{"formula": "orthorhombic MgZn2O3", "sg": "Pmn21", "xc": "r2SCAN meta-GGA", "D_calc [g/cc]": 4.760, "mean NN distance [Å]": 1.967, "cell parameter a [Å]": 3.225, "cell parameter along the b axis [Å]": 9.646, "unit-cell edge length c [Å]": 4.554, "⟨d⟩ from the O site to its 4 NNs [Å]": 1.972}
{"formula": "tetragonal Ag2CuAsTe4", "sg": "I-4", "xc": "r2SCAN meta-GGA", "D_calc [g/cc]": 6.040, "mean NN distance [Å]": 2.615, "cell parameter a [Å]": 6.322, "unit-cell edge length c [Å]": 11.89, "⟨d⟩ from the Te site to its 4 NNs [Å]": 2.688}
{"formula": "TaTiB4", "sg": "Pmma", "case": "2 + 2 superlattice", "xc": "r2SCAN meta-GGA", "D_calc [g/cc]": 8.544, "mean NN distance [Å]": 1.965, "cell parameter a [Å]": 5.306, "cell parameter along the b axis [Å]": 3.256, "unit-cell edge length c [Å]": 6.120, "avg. distance from Ti to its 12 NNs [Å]": 2.395}
{"formula": "tetragonal Cs2RhF5", "sg": "P4/mmm", "xc": "r2SCAN meta-GGA", "D_calc [g/cc]": 4.402, "mean NN distance [Å]": 2.264, "cell parameter a [Å]": 6.583, "unit-cell edge length c [Å]": 4.037, "avg. distance from Cs to its 10 NNs [Å]": 3.139}
{"formula": "orthorhombic Hf2AuB2", "sg": "Cmmm", "xc": "r2SCAN meta-GGA", "D_calc [g/cc]": 13.92, "mean NN distance [Å]": 2.238, "cell parameter a [Å]": 3.135, "cell parameter along the b axis [Å]": 12.85, "unit-cell edge length c [Å]": 3.409, "⟨d⟩ from the Hf site to its 6 NNs [Å]": 2.489}
{"formula": "hexagonal molybdenum trisulfide (MoS3)", "sg": "P63", "xc": "r2SCAN meta-GGA", "D_calc [g/cc]": 3.755, "mean NN distance [Å]": 2.195, "cell parameter a [Å]": 6.025, "unit-cell edge length c [Å]": 5.407, "mean distance between the S site and its first-shell neighbors [Å]": 2.195}
{"formula": "monoclinic Ag4Br2I3Cl3", "sg": "Cm", "xc": "r2SCAN+D3(BJ)", "D_calc [g/cc]": 5.210, "mean NN distance [Å]": 2.598, "cell parameter a [Å]": 14.32, "cell parameter along the b axis [Å]": 7.489, "unit-cell edge length c [Å]": 7.472, "lattice parameter β (conventional cell) [deg]": 120.9}
{"formula": "orthorhombic HgPb3S2Se2", "sg": "Pmm2", "xc": "r2SCAN meta-GGA", "D_calc [g/cc]": 8.122, "mean NN distance [Å]": 2.927, "cell parameter a [Å]": 4.229, "cell parameter along the b axis [Å]": 5.989, "unit-cell edge length c [Å]": 8.429, "⟨d⟩ from the Hg site to its 6 NNs [Å]": 2.937}
{"formula": "trigonal TaSi4C5", "sg": "P3m1", "xc": "r2SCAN meta-GGA", "D_calc [g/cc]": 5.280, "mean NN distance [Å]": 1.913, "cell parameter a [Å]": 3.128, "unit-cell edge length c [Å]": 13.11, "⟨d⟩ from the Ta site to its 4 NNs [Å]": 2.066}
{"formula": "ZrWSn2Se4S4", "sg": "P-1", "xc": "r2SCAN meta-GGA", "D_calc [g/cc]": 5.271, "mean NN distance [Å]": 2.531, "cell parameter a [Å]": 7.269, "cell parameter along the b axis [Å]": 7.443, "unit-cell edge length c [Å]": 7.508, "avg. distance from S to its 3 NNs [Å]": 2.545}
{"formula": "MgRuIrGe", "sg": "F-43m", "xc": "r2SCAN meta-GGA", "D_calc [g/cc]": 11.68, "mean NN distance [Å]": 2.622, "cell parameter a [Å]": 6.055, "⟨d⟩ from the Ge site to its 8 NNs [Å]": 2.622}
{"formula": "HfFeIrTl", "sg": "F-43m", "xc": "r2SCAN meta-GGA", "D_calc [g/cc]": 16.01, "mean NN distance [Å]": 2.770, "cell parameter a [Å]": 6.397, "⟨d⟩ from the Tl site to its 8 NNs [Å]": 2.770}
{"formula": "Ga2Se2Te", "sg": "R-3m", "xc": "r2SCAN+rVV10", "D_calc [g/cc]": 5.981, "mean NN distance [Å]": 2.589, "cell parameter a [Å]": 3.777, "unit-cell edge length c [Å]": 28.66, "⟨d⟩ from the Ga site to its 6 NNs [Å]": 2.730}
{"formula": "trigonal TaSnS3Te", "sg": "P3m1", "xc": "r2SCAN+D3(BJ)", "D_calc [g/cc]": 6.401, "mean NN distance [Å]": 2.629, "cell parameter a [Å]": 3.423, "unit-cell edge length c [Å]": 13.38, "⟨d⟩ from the Sn site to its 6 NNs [Å]": 2.889}
{"formula": "trigonal Ba2CaS3", "sg": "P-3m1", "xc": "r2SCAN meta-GGA", "D_calc [g/cc]": 3.843, "mean NN distance [Å]": 3.061, "cell parameter a [Å]": 4.363, "unit-cell edge length c [Å]": 10.77, "⟨d⟩ from the S site to its 6 NNs [Å]": 3.096}
{"formula": "rhombohedral Hg5SSe3Te", "sg": "R3m", "xc": "r2SCAN meta-GGA", "D_calc [g/cc]": 7.755, "mean NN distance [Å]": 2.660, "cell parameter a [Å]": 4.389, "unit-cell edge length c [Å]": 53.88, "⟨d⟩ from the Hg site to its 4 NNs [Å]": 2.693}
{"formula": "hexagonal ScP2", "sg": "P6/mmm", "xc": "DFT (PBEsol)", "D_calc [g/cc]": 3.666, "mean NN distance [Å]": 2.517, "cell parameter a [Å]": 4.034, "unit-cell edge length c [Å]": 3.436, "⟨d⟩ from the P site to its 3 NNs [Å]": 2.329}
{"formula": "hexagonal HfSSe", "sg": "P63mc", "xc": "r2SCAN+D3(BJ)", "D_calc [g/cc]": 6.668, "mean NN distance [Å]": 2.583, "cell parameter a [Å]": 3.690, "unit-cell edge length c [Å]": 12.23, "⟨d⟩ from the Hf site to its 6 NNs [Å]": 2.604}
{"formula": "TiAlC2", "sg": "P4/mmm", "xc": "r2SCAN meta-GGA", "D_calc [g/cc]": 4.117, "mean NN distance [Å]": 2.147, "cell parameter a [Å]": 3.037, "unit-cell edge length c [Å]": 4.323, "⟨d⟩ from the Ti site to its 6 NNs [Å]": 2.152}
{"formula": "tetragonal AgCdAsS4", "sg": "I-4", "xc": "r2SCAN meta-GGA", "D_calc [g/cc]": 4.342, "mean NN distance [Å]": 2.299, "cell parameter a [Å]": 5.562, "unit-cell edge length c [Å]": 10.47, "⟨d⟩ from the Cd site to its 4 NNs [Å]": 2.553}
{"formula": "monoclinic ordered Ga0.5Al0.5N", "sg": "C2/m", "xc": "r2SCAN meta-GGA", "D_calc [g/cc]": 4.960, "mean NN distance [Å]": 1.901, "cell parameter a [Å]": 10.51, "cell parameter along the b axis [Å]": 3.300, "unit-cell edge length c [Å]": 5.718, "lattice parameter β (conventional cell) [deg]": 122.6}
{"formula": "In4Al4SbAs7", "sg": "R3m", "xc": "r2SCAN meta-GGA", "D_calc [g/cc]": 4.780, "mean NN distance [Å]": 2.535, "cell parameter a [Å]": 4.200, "unit-cell edge length c [Å]": 82.79, "⟨d⟩ from the Sb site to its 4 NNs [Å]": 2.701}
{"formula": "Sn6CSi3", "sg": "R3m", "xc": "DFT (PBEsol)", "D_calc [g/cc]": 5.443, "mean NN distance [Å]": 2.501, "cell parameter a [Å]": 3.751, "unit-cell edge length c [Å]": 60.71, "⟨d⟩ from the C site to its 4 NNs [Å]": 2.183}
{"formula": "Pd2Cu", "sg": "I4/mmm", "xc": "r2SCAN meta-GGA", "D_calc [g/cc]": 11.08, "mean NN distance [Å]": 2.617, "cell parameter a [Å]": 2.729, "unit-cell edge length c [Å]": 11.13, "⟨d⟩ from the Pd site to its 12 NNs [Å]": 2.715}
{"formula": "tetragonal HfTiWSn", "sg": "P4mm", "xc": "r2SCAN meta-GGA", "D_calc [g/cc]": 11.85, "mean NN distance [Å]": 2.843, "cell parameter a [Å]": 3.434, "unit-cell edge length c [Å]": 6.287, "⟨d⟩ from the W site to its 14 NNs [Å]": 3.049}
{"formula": "orthorhombic TlIn4Br5", "sg": "Immm", "xc": "DFT (PBEsol)", "D_calc [g/cc]": 5.128, "mean NN distance [Å]": 3.246, "cell parameter a [Å]": 4.603, "cell parameter along the b axis [Å]": 6.508, "unit-cell edge length c [Å]": 22.99, "avg. distance from Br to its 6 NNs [Å]": 3.253}
{"formula": "tetragonal ScSbTe", "sg": "P4/nmm", "xc": "r2SCAN meta-GGA", "D_calc [g/cc]": 5.896, "mean NN distance [Å]": 2.945, "cell parameter a [Å]": 4.084, "unit-cell edge length c [Å]": 9.940, "⟨d⟩ from the Te site to its 5 NNs [Å]": 2.904}
{"formula": "hexagonal ZnCuP", "sg": "P-62m", "xc": "r2SCAN meta-GGA", "D_calc [g/cc]": 6.343, "mean NN distance [Å]": 2.405, "cell parameter a [Å]": 6.274, "unit-cell edge length c [Å]": 3.683, "⟨d⟩ from the Zn site to its 15 NNs [Å]": 2.906}
{"formula": "ZrWN", "sg": "Imma", "xc": "r2SCAN meta-GGA", "D_calc [g/cc]": 11.81, "mean NN distance [Å]": 2.197, "cell parameter a [Å]": 4.366, "cell parameter along the b axis [Å]": 4.513, "unit-cell edge length c [Å]": 8.248, "⟨d⟩ from the Zr site to its 3 NNs [Å]": 2.245}
{"formula": "ScAlN2", "sg": "Cmmm", "xc": "HSE06 hybrid DFT", "D_calc [g/cc]": 3.243, "mean NN distance [Å]": 1.937, "cell parameter a [Å]": 7.646, "cell parameter along the b axis [Å]": 8.166, "unit-cell edge length c [Å]": 3.279, "avg. distance from Al to its 4 NNs [Å]": 1.911}
{"formula": "hexagonal LaRu2Ga3", "sg": "P6/mmm", "xc": "r2SCAN meta-GGA", "D_calc [g/cc]": 8.516, "mean NN distance [Å]": 2.682, "cell parameter a [Å]": 5.527, "unit-cell edge length c [Å]": 4.055, "⟨d⟩ from the La site to its 18 NNs [Å]": 3.349}
{"formula": "tetragonal beryllium selenide (BeSe)", "sg": "P42/mnm", "observed": "BeSe (zincblende, F-43m): density 4.32 g/cm³ (calculated (X-ray) density)", "xc": "HSE06 hybrid DFT", "D_calc [g/cc]": 4.088, "mean NN distance [Å]": 2.209, "cell parameter a [Å]": 6.255, "unit-cell edge length c [Å]": 3.654, "avg. distance from Se to its 4 NNs [Å]": 2.231}